1. orthorhombic MgZrF$_{6}$ (No. 63): DFT-r2SCAN (remark: or more) effective electron mass m$_{n}$* in the direction of largest mass 50 m0